First-principles data

Q: What does PET-OMat-S (machine-learned potential) give for CePdAl3 intermetallic (space group I4mm, No. 107)?
A: The lowest Γ-point phonon frequency excluding acoustic modes (imaginary reported as negative) is 83.58 cm-1.

Task: estimate the PET-OMat-S (machine-learned potential) result for Rb2PdH2 (rubidium palladium hydride) (space group I4/mmm, No. 139).
Answer: lowest Γ-point phonon frequency excluding acoustic modes (imaginary reported as negative) 45.09 cm-1

Task: estimate the SevenNet-0 (machine-learned potential) result for Sr2YS3 (strontium yttrium sulfide) (space group P-3m1, No. 164).
Answer: lowest Γ-point phonon frequency excluding acoustic modes (imaginary reported as negative) 84.17 cm-1

Q: What does SevenNet-0 (machine-learned potential) give for Sc2ZrAl5 intermetallic (space group I4/mmm, No. 139)?
A: The lowest Γ-point phonon frequency excluding acoustic modes (imaginary reported as negative) is 119.1 cm-1.

Task: estimate the SevenNet-l3i5 (machine-learned potential) result for Ir3 Se2 Te4 (space group C2/m, No. 12).
Answer: lowest Γ-point phonon frequency excluding acoustic modes (imaginary reported as negative) 47.55 cm-1

Task: estimate the PET-MAD-S 1.6 (machine-learned potential) result for As1 F1 La1 Rh1 (space group P4/nmm, No. 129).
Answer: lowest Γ-point phonon frequency excluding acoustic modes (imaginary reported as negative) 80.32 cm-1

Q: What does PBEsol give for Pt2AuZn7 intermetallic (space group P3m1, No. 156)?
A: The lowest Γ-point phonon frequency excluding acoustic modes (imaginary reported as negative) is 25.33 cm-1.

Task: estimate the PET-OMat-S (machine-learned potential) result for Fe5PtPd4 intermetallic (space group P4/mmm, No. 123).
Answer: lowest Γ-point phonon frequency excluding acoustic modes (imaginary reported as negative) 48.34 cm-1

Q: What does PET-OMat-S (machine-learned potential) give for Co3Ni2Ag (space group P-6m2)?
A: The lowest Γ-point phonon frequency excluding acoustic modes (imaginary reported as negative) is 50.14 cm-1.

Q: What does MACE-MPA-0 (machine-learned potential) give for Zr5In (space group Cmmm)?
A: The lowest Γ-point phonon frequency excluding acoustic modes (imaginary reported as negative) is 75.07 cm-1.

Task: estimate the PET-OMAD-S (machine-learned potential) result for Cd4 S1 Te4 Zn1 (space group R3m, No. 160).
Answer: lowest Γ-point phonon frequency excluding acoustic modes (imaginary reported as negative) 21.48 cm-1

Q: What does PET-MAD-S 1.6 (machine-learned potential) give for Ba3Ge4 (barium germanide) (space group Immm, No. 71)?
A: The lowest Γ-point phonon frequency excluding acoustic modes (imaginary reported as negative) is -38.73 cm-1.

Task: estimate the EAM (force field) result for Fe2Pt3Ni (space group P4/mmm).
Answer: lowest Γ-point phonon frequency excluding acoustic modes (imaginary reported as negative) 63.75 cm-1

Task: estimate the PBEsol result for CaRuGa2 intermetallic (space group R-3m, No. 166).
Answer: lowest Γ-point phonon frequency excluding acoustic modes (imaginary reported as negative) 107.5 cm-1

Task: estimate the MEAM (force field) result for Cr5Mn intermetallic (space group C2/m, No. 12).
Answer: lowest Γ-point phonon frequency excluding acoustic modes (imaginary reported as negative) 125.7 cm-1

Task: estimate the PBEsol result for AgCuSn (space group F-43m).
Answer: lowest Γ-point phonon frequency excluding acoustic modes (imaginary reported as negative) 121.5 cm-1

Q: What does MACE-MPA-0 (machine-learned potential) give for ZrRuFeSn intermetallic (space group F-43m, No. 216)?
A: The lowest Γ-point phonon frequency excluding acoustic modes (imaginary reported as negative) is 186.3 cm-1.

Q: What does rVV10 give for Pt1 Se4 Te1 (space group C2/m, No. 12)?
A: The lowest Γ-point phonon frequency excluding acoustic modes (imaginary reported as negative) is 63.74 cm-1.

Task: estimate the PBEsol result for FeCoPt4Ni2 intermetallic (space group I4/mmm, No. 139).
Answer: lowest Γ-point phonon frequency excluding acoustic modes (imaginary reported as negative) 84.69 cm-1

Task: estimate the MACE-MPA-0 (machine-learned potential) result for C2 Se1 Te1 Zr4 (space group P-6m2, No. 187).
Answer: lowest Γ-point phonon frequency excluding acoustic modes (imaginary reported as negative) 79.75 cm-1

Task: estimate the PBEsol result for MnCuGa (space group P-6m2).
Answer: lowest Γ-point phonon frequency excluding acoustic modes (imaginary reported as negative) 60.59 cm-1

Q: What does rVV10 give for RhSbSe4 (space group C2/m)?
A: The lowest Γ-point phonon frequency excluding acoustic modes (imaginary reported as negative) is 84.19 cm-1.

Q: What does PET-MAD-S 1.6 (machine-learned potential) give for SrPd2Al intermetallic (space group Pmmn, No. 59)?
A: The lowest Γ-point phonon frequency excluding acoustic modes (imaginary reported as negative) is 71.36 cm-1.

Q: What does PET-OMat-S (machine-learned potential) give for Li2TlCl3 (lithium thallium chloride) (space group Immm, No. 71)?
A: The lowest Γ-point phonon frequency excluding acoustic modes (imaginary reported as negative) is 28.44 cm-1.

Task: estimate the PET-MAD-S 1.6 (machine-learned potential) result for TaNbSn intermetallic (space group I4mm, No. 107).
Answer: lowest Γ-point phonon frequency excluding acoustic modes (imaginary reported as negative) 130.8 cm-1

Task: estimate the PET-OMat-S (machine-learned potential) result for SrLa4Se5 (strontium lanthanum selenide) (space group I4/mmm, No. 139).
Answer: lowest Γ-point phonon frequency excluding acoustic modes (imaginary reported as negative) 33.80 cm-1

Q: What does PET-MAD-S 1.6 (machine-learned potential) give for Sc3As2S (space group P-3m1)?
A: The lowest Γ-point phonon frequency excluding acoustic modes (imaginary reported as negative) is 113.7 cm-1.

Q: What does PET-OMat-S (machine-learned potential) give for MgAgZn2 intermetallic (space group I-4m2, No. 119)?
A: The lowest Γ-point phonon frequency excluding acoustic modes (imaginary reported as negative) is 100.5 cm-1.

Task: estimate the PBEsol result for SrTiNiAs2 (space group I-4m2).
Answer: lowest Γ-point phonon frequency excluding acoustic modes (imaginary reported as negative) 94.33 cm-1

Q: What does PBEsol give for ScMoO4F (space group C2/m)?
A: The lowest Γ-point phonon frequency excluding acoustic modes (imaginary reported as negative) is 36.56 cm-1.

Q: What does bond-order (force field) give for Cd3Zn2Te5 (space group I-4m2)?
A: The lowest Γ-point phonon frequency excluding acoustic modes (imaginary reported as negative) is 42.01 cm-1.

Q: What does EAM (force field) give for Pt2Cu3Al2 intermetallic (space group R3m, No. 160) (remark: doubtful: it relaxed to a cell whose proportions differ from the given one's by over 8%)?
A: The lowest Γ-point phonon frequency excluding acoustic modes (imaginary reported as negative) is 35.38 cm-1.